## Ni2Cu3Al5 (P4/mmm)
DFT (PBE) results
lowest optical phonon frequency at Γ (imaginary shown as negative): 77.54 cm-1

## ordered Sc0.5In0.5N (P4/mmm)
DFT (PBEsol) results
lowest optical phonon frequency at Γ (imaginary shown as negative): 150.9 cm-1

## Zn2AgCo (P4/mmm)
PW91 results
lowest optical phonon frequency at Γ (imaginary shown as negative): 91.08 cm-1

## ordered Hf0.5Ti0.5O2 (I-4m2), -0.75% biaxial strain in the (001) plane
DFT (PBE) results
lowest optical phonon frequency at Γ (imaginary shown as negative): -107.0 cm-1
relative permittivity ε_r (electronic contribution, averaged over directions): 5.364
long-wavelength index of refraction (isotropic average): 2.316
optical anisotropy Δn (n_e − n_o): -0.148
experimental value: Hf0.5Ti0.5O2 (orthorhombic, Pbcn): refractive index = 2.08 (film, at 550 nm, as deposited, XPS Hf:Ti 0.48:0.52)

## Al2YLaO6 (P4/mmm)
MACE-MPA-0 (machine-learned potential) results
lowest optical phonon frequency at Γ (imaginary shown as negative): -62.85 cm-1

## Si3H, isolated sheet, +1% biaxial strain in its plane
PET-MAD-S 1.6 (machine-learned potential) results
lowest optical phonon frequency at Γ (imaginary shown as negative): 70.57 cm-1

## SnHfCu4O8 (P2/m)
SevenNet-l3i5 (machine-learned potential) results
lowest optical phonon frequency at Γ (imaginary shown as negative): -45.99 cm-1

## Sn2STe (P4/mmm)
CHGNet 0.3.0 (machine-learned potential) results
lowest optical phonon frequency at Γ (imaginary shown as negative): -99.46 cm-1

## MgSnSeTe (R3m)
PET-OMAD-S (machine-learned potential) results
lowest optical phonon frequency at Γ (imaginary shown as negative): 74.78 cm-1

## wurtzite MgO (P63mc), on the lattice of ZnO
DFT (r2SCAN) results
lowest optical phonon frequency at Γ (imaginary shown as negative): 178.7 cm-1

## YAu2Tl (Fm-3m), at 1 GPa
DFT (PBEsol) results
lowest optical phonon frequency at Γ (imaginary shown as negative): 72.03 cm-1

## GeBiSbS4, sheet
DFT (PBEsol) results
lowest optical phonon frequency at Γ (imaginary shown as negative): 44.83 cm-1

## AlGa3In2N6 (Cm)
MACE-MPA-0+D3(BJ) (machine-learned potential) results
lowest optical phonon frequency at Γ (imaginary shown as negative): 86.57 cm-1

## NaI (Fm-3m), -3% uniaxial strain along [111]
DFT (PBEsol) results
remark: doubtful
lowest optical phonon frequency at Γ (imaginary shown as negative): 128.0 cm-1

## FeSe (P4/nmm)
rev-vdW-DF2 results
remark: doubtful
lowest optical phonon frequency at Γ (imaginary shown as negative): 142.3 cm-1

## fluorite-type CuAl2 (Fm-3m)
DFT-LDA results
lowest optical phonon frequency at Γ (imaginary shown as negative): 269.6 cm-1

## In2GaAsSb2 (P3m1), at 4.5 GPa
DFT-LDA results
lowest optical phonon frequency at Γ (imaginary shown as negative): 27.46 cm-1

## GaIn2P3 (Imm2), +0.8% uniaxial strain along [010]
DFT (PBEsol) results
lowest optical phonon frequency at Γ (imaginary shown as negative): 66.11 cm-1

## ordered RuGe0.25Si0.75 (R3)
optB88-vdW results
lowest optical phonon frequency at Γ (imaginary shown as negative): 141.2 cm-1

## ordered In0.5Ga0.5N (P-4m2), +1% biaxial strain in the (001) plane, other dimensions held
GFN1-xTB (tight binding) results
lowest optical phonon frequency at Γ (imaginary shown as negative): 104.1 cm-1

## cassiterite (SnO2), -1.5% uniaxial strain along [100]
DFT (PBEsol) results
remark: doubtful
lowest optical phonon frequency at Γ (imaginary shown as negative): 105.0 cm-1

## ZrS2, isolated sheet, +0.75% uniaxial strain along a shortest lattice vector
PET-OMAD-S+D3(BJ) (machine-learned potential) results
lowest optical phonon frequency at Γ (imaginary shown as negative): 153.6 cm-1

## cubic antiperovskite SnCa3O, -1.5% biaxial strain in the (001) plane
MACE-MPA-0+D3(BJ) (machine-learned potential) results
lowest optical phonon frequency at Γ (imaginary shown as negative): 118.6 cm-1

## ordered Mg0.8Cd0.2O (R-3m)
MACE-MPA-0 (machine-learned potential) results
lowest optical phonon frequency at Γ (imaginary shown as negative): 90.18 cm-1